formula; symmetry; case; functional; MLIP-predicted mean force constant ⟨k⟩ of F atoms [N/m]
K3Pb5ThF17; Pm; element: F; PET-MAD, harmonic, on a structure that the potential relaxed and DFT didn't; 61